Na2LiPb (F-43m) was studied in DFT-PBEsol, where its compression modulus equals 20 GPa.
Within PET-OMat-S (machine-learned potential), Hf2TaWC4 (Cmmm) is found to have a compression modulus of 281 GPa.
Ca4PAsBr2 (P2/m) was studied in DFT-PBEsol, where its compression modulus equals 36 GPa.
Within DFT-PBEsol, Mg5TaO6 (C2/m) (remark: doubtful: a missing or small moment may come from starting with too little spin, or none) is found to have a compression modulus of 141 GPa.
Within MACE-MPA-0 (machine-learned potential), Ta2GeSi3 (C2) is found to have a compression modulus of 216 GPa.
Within PET-OMAD-S (machine-learned potential), Na2LiWO3F3 (R3) is found to have a compression modulus of 49 GPa.
Al3NPAs (P3m1) was studied in PET-OMAD-S (machine-learned potential), where its compression modulus equals 91 GPa.
BaGe3Si (I4mm) was studied in PET-MAD-S 1.6 (machine-learned potential) (remark: doubtful: it relaxed to a cell whose proportions differ from the given one's by over 8%), where its compression modulus equals 47 GPa.
SrMgZnAl2 (Imm2) was studied in SevenNet-l3i5 (machine-learned potential), where its compression modulus equals 43 GPa.
LaAgNiZn (R3m) was studied in DFT-PBEsol, where its compression modulus equals 82 GPa.
Within DFT-PBEsol, Na3EuBi2S6 (C2/m) is found to have a compression modulus of 43 GPa.
AsSeI (P21/m) was studied in MACE-MPA-0+D3(BJ) (machine-learned potential), where its compression modulus equals 27 GPa.
MgAuZn2 (I4/mmm) was studied in DFT-HSE06, where its compression modulus equals 86 GPa.
Within PET-OMat-S (machine-learned potential), Y2LuAuZn2 (P-3m1) is found to have a compression modulus of 70 GPa.
Within SevenNet-l3i5 (machine-learned potential), Ti6Zn2Al3In (I4mm) is found to have a compression modulus of 120 GPa.
Within PET-MAD-S 1.6 (machine-learned potential), La3Y3Bi3TeSe2 (Cm) is found to have a compression modulus of 55 GPa.
NaAgPbSnCl6 (R3) was studied in PET-OMat-S (machine-learned potential), where its compression modulus equals 19 GPa.
RuRhAu2 (I-4m2) was studied in DFT-HSE06, where its compression modulus equals 223 GPa.
Within DFT-PBEsol, In4GaP2Sb3 (R3m) is found to have a compression modulus of 51 GPa.
LuTaO4 (Cmc21) was studied in SevenNet-l3i5 (machine-learned potential), where its compression modulus equals 114 GPa.
BaRhAg2 (R-3m) was studied in MACE-MPA-0 (machine-learned potential), where its compression modulus equals 49 GPa.
Within DFT-PBEsol, In2LuAlSe4S2 (P1) is found to have a compression modulus of 72 GPa.
Within SevenNet-l3i5 (machine-learned potential), CdZnSi2Sb4 (I-4) is found to have a compression modulus of 40 GPa.
HfZr3O (Pm-3m) was studied in DFT-r2SCAN, where its compression modulus equals 137 GPa.
Within DFT-PBEsol, Ag2HgSiSTe3 (Cm) is found to have a compression modulus of 34 GPa.
Within MACE-MPA-0 (machine-learned potential), Ga5AlP4Sb2 (Pmm2) is found to have a compression modulus of 70 GPa.
ScAuIn (F-43m) was studied in DFT-PBEsol, where its compression modulus equals 93 GPa.
Within MACE-MPA-0 (machine-learned potential), Mg2Cd2HgSe5 (Imm2) is found to have a compression modulus of 40 GPa.
Within DFT-PBEsol, InBF4 (indium(I) tetrafluoroborate) (I-42m) is found to have a compression modulus of 18 GPa.
Within PET-MAD-S 1.6 (machine-learned potential), Mo2IrRh (P4/mmm) is found to have a compression modulus of 248 GPa.
Within HISS, TiWCoCu (Pmmm) is found to have a compression modulus of 207 GPa.
TiZn2Si (P4/mmm) was studied in MACE-MPA-0 (machine-learned potential), where its compression modulus equals 128 GPa.